an As dangling bond (backed by one Al, one Ga and one In) with added F near the interface of Al2O3 on As-terminated In0.5Ga0.5As(001) (0.8 Å inside In0.5Ga0.5As from interface 2, where its bottom As-terminated (001) surface meets Al2O3) was studied in hybrid DFT (HSE06) (remark: one site in one model; shallow levels aren't counted; a lower structure may be missing; the passivant doesn't stay bonded at the defect; the defect moves or rebonds away from this site), where its stable charge state q at EF = EV (In0.5Ga0.5As) equals -1 e and its q(EF = E_CBM), In0.5Ga0.5As equals -2 e.